Task: estimate the PBE0-D3(BJ)//ωB97X-D3(BJ) result for the reaction CF3CHFCHF2(g) + e⁻ → CHF2CHF⁺(g) + CF3(g) + 2e⁻ (parent molecule: 1,1,1,2,3,3-hexafluoropropane).
Answer: minimum energy thermochemically required for the reaction at 0 K 13.13 eV